Simulation summary

Crystal & Symmetry & System & Functional & Result \\
\hline
CrMn₂Te₃ & P1̄ & point defect Li_{Cr}, 1 out of 4 & DFT-PBEsol & length of lattice vector a 3.995 Å; lattice parameter b 6.112 Å; lattice constant c 10.57 Å; ⟨dNN⟩ (dopant site, 8-fold coordination) 2.853 Å; ΔV/V (per-atom volumes) 0.855 % \\
Ti₆C₅N & P3̄m1 & - & DFT (r2SCAN) & length of lattice vector a 3.055 Å; lattice constant c 14.94 Å \\